Simulation summary

r2SCAN predicts that a Ga atom (bonded to 4 O; 3.81 Å from the defect) at interstitial H (charge -1; as H on metal; nearest metals Ga at 1.6 Å, Ga at 3.3 Å, Zn at 3.5 Å, Zn at 3.5 Å and Ga at 3.6 Å) in reduced-density amorphous InGaZnO4 (ρ = 4.75 g cm⁻³) (remark: not checked against measurements; a learned potential made the glass; usually not the lowest form at this charge; includes a lasting rearrangement of the glass; without the cell's charged background, about 0.2 eV higher per unit of positive charge; with the core hole its sign may differ) has a Ga 1s XPS binding energy shift (initial-state approximation) referenced to the mean of all Ga sites in the defect-free film of -0.55 eV and an initial-state ΔBE(Ga 1s) vs. the same atom without the defect of -0.21 eV. transition-state theory on RPBE//r2SCAN+rVV10 gives the reaction O-GaMe2* → O-Ga(CH2)* + CH4 (hydrogen transfer between ligands; following O-H* + GaMe3 → O-GaMe2* + CH4; the grafted Ga is bonded to one O and one OH of the surface) on α-cristobalite SiO2(101) with 4.9 Q3 silanols (single Si-OH) per nm² (1.63 nm² cell) (remark: not checked against measurements; a lower path may exist) a log10 k (k in s⁻¹) at 100 °C of -32.5, a log10 k (k in s⁻¹) at 200 °C of -22.8, a log10 k (k in s⁻¹) at 300 °C of -16.5 and a log10 k (k in s⁻¹) at 400 °C of -12.0.